DFT-HSE06 run on Si₂GeC (P-4m2) (remark: doubtful: it includes the strain energy of another functional's geometry) finished: energy relative to the composition-weighted average of SiC and SiGe in their F-43m forms = 468.8 meV atom⁻¹